Simulation summary

compound	symmetry	system	functional	lattice constant a [Å]	lattice constant b [Å]	lattice constant c [Å]	density [g/cm³]	mean distance to the nearest neighbour [Å]	shortest distance from Sc to its first shell of neighbours [Å]
ordered Sc0.75In0.25N	C2/m, #12	under biaxial strain of -0.5% in the (001) plane	DFT-PBEsol	20.84	3.184	5.554	5.534	2.225	2.192